DD-PBE0 on HSE06 geometries predicts that La on Hf's site next to Ta on Hf's site in HfO2 (Pca21) (charge -3, spin 1/2, about C1 symmetry, nucleus: Hf with 7 O at 2.05 to 2.20 Å, 3.44 Å from the atom with the most spin) (remark: hardly checked against measurements for such a metal; the electron may be partly the host's own; the isotropic part lacks core polarization) has a Hf-177 isotropic HFCC of 31.0 MHz and a dipolar ¹⁷⁷Hf hyperfine coupling constant T (A∥ = a_iso + 2T) of -0.67 MHz. PBEsol on HSE06 geometries gives substitutional Y on the Hf site neighboring substitutional W on the Hf site (YHf–WHf) in ordered Hf0.5Zr0.5O2 (Pc) (polar orthorhombic phase, Hf and Zr in alternate (001) planes, charge -1, spin 1, about C1 symmetry, nucleus: Hf with 7 O at 2.05 to 2.25 Å, 3.53 Å from the atom with the most spin) (remark: hardly checked against measurements for such a metal; the isotropic part lacks core polarization) a Hf-177 isotropic HFCC of 4.35 MHz and a dipolar ¹⁷⁷Hf hyperfine coupling constant T (A∥ = a_iso + 2T) of 0.32 MHz.